We ran r2SCAN+rVV10 on AlEt3 adsorbed on bare monoclinic HfO2(001) (coverage 0.95 per nm², reacted: split into AlC4H10 (on Hf and O) and C2H5 (on Hf), 1 Al-C bond opened) (remark: not checked against measurements; counts from the monomer, though the vapour can be largely dimers; the surface is metastable, as it has a lower form; other products may be lower) and found that its reactive adsorption energy from the gas (negative if exothermic) is -3.77 eV.